First-principles data

α-KHF2 was studied in GGA-PBE (remark: doubtful: it includes the strain energy of another functional's geometry), where its heat of formation equals -2.28 eV per atom. Experiment gives KHF2 (I4/mcm) a formation enthalpy of -927.7 kJ/mol, or -2.404 eV/atom (298.15 K).
Within PET-OMat-S (machine-learned potential), an ultrathin sheet of Ge4TeSe3 is found to have a mixing energy relative to isostructural GeSe and GeTe sheets of 8.637 meV atom⁻¹.
Within GGA-PBE, the (10-10) face of MgZnSe2 in P63mc (7.2 Å thin film) is found to have a γ_surf of 0.42 J m⁻².
HfSnO4 in Cmmm was studied in LDA, where its computed minimum direct band gap equals 2.265 eV.
Within GGA-PBEsol, the (1 0 0) face of Ta2TiC3 in C2/m (13.2 Å thin film) is found to have a D(E) averaged from about 0.2 eV below to about 0.2 eV above E_F of 0.313 states/eV per atom.
Within r²SCAN, B2 MnPd is found to have a length of lattice vector a of 3.110 Å. In experiments on it, a = 3.16 Å (β, CsCl type, approximate).
The (001) surface of Ca2InN in Cmcm (12.5 Å film) was studied in GGA-PBE, where its γ_surf equals 0.57 J m⁻².
The (10-11) face of trigonal Te (8.4 Å thin film) was studied in GGA-PBEsol (remark: doubtful: it includes the strain energy of another functional's geometry), where its γ_surf equals 0.36 J m⁻².
Within MACE-MPA-0 (machine-learned potential), LaYTa2O8 in P2 is found to have a cell volume per atom of 13.4 Å^3/atom.
A sheet of Sn3SSe5 in Cm (1 layer) was studied in LDA (remark: doubtful), where its IP equals 6.20 eV.
The (1 0 0) face of TaNbC2 in C2/m (15.7 Å thin film) was studied in SevenNet-0 (machine-learned potential), where its γ_surf equals 2.75 J m⁻².
tetragonal CsAgCl2 was studied in SevenNet-0 (machine-learned potential), where its heat of formation equals -1.31 eV per atom.
The neutral Li_i defect in Si2GeSn in P-4m2 (32-atom cell, chemical potentials of the pure elements) was studied in BLYP (remark: doubtful: it includes the strain energy of another functional's geometry), where its formation energy equals 0.52 eV.
The neutral v_Mo defect (next to 3 Se and 3 Te) in Mo2Se3Te in P3m1 (24 atoms per supercell) was studied in PBE+D3(BJ) (remark: doubtful: the moment doesn't fit the electron count, so bands are partly filled on this k-mesh), where its cell spin magnetic moment equals 0.734 Bohr magnetons and its maximum site-projected spin moment equals 0.078 Bohr magnetons.
The (11-20) face of MgInAlO4 in R3m (8.2 Å thin film) was studied in GGA-PBE (remark: doubtful: it includes the strain energy of another functional's geometry), where its γ_surf equals 1.24 J m⁻².
Within GGA-PBE, the (11-20) face of TaVC2 in R-3m (9.2 Å thin film) is found to have a γ_surf of 3.13 J m⁻².
A sheet of HfSnS2Se2 in Pm (1 layer) was studied in PBE+D3(BJ), where its cleavage energy E_cl equals 0.35 J m⁻².
Cl substituting for S (next to 2 Mo and 1 Re) in MoReS2Te2 in Imm2 (1 in 8) was studied in vdW-DF2 (remark: doubtful), where its D(E) averaged from about 0.4 eV below to about 0.4 eV above E_F equals 0.347 states/eV per atom.
Within GGA-PBEsol, Ca4ClF7 in P-43m is found to have a mean clamped-ion dielectric constant of 2.468, an orientationally averaged refractive index in the long-wavelength limit of 1.571 and a birefringence (n_e − n_o) of 0.000.
The Ge_Al defect (site 2 of 5) in YAl5N6 in P3m1 (1 of 15 replaced) was studied in GGA-PBEsol, where its length of lattice vector a equals 3.193 Å, its c equals 15.79 Å, its average nearest-neighbor distance at the 4-coordinate dopant site equals 1.895 Å and its relative change in volume per atom equals 0.844 %.
The (010) surface of Bi4PO4Cl in C2/m (7.8 Å film) was studied in WC, where its CBM depth below vacuum equals 3.48 eV.
Within PET-OMat-S (machine-learned potential), Ta4MoWC2N4 in Cm is found to have a K_0 of 348 GPa.
Within revPBE+D3(BJ), the (0 1 0) face of GaAl2PAs2 in Imm2 (6.0 Å thin film) is found to have a CBM depth below vacuum of 4.83 eV.
Within revTPSS, the (1 1 0) face of CuBS2 in I-42d (7.0 Å thin film) is found to have an IP of 5.36 eV.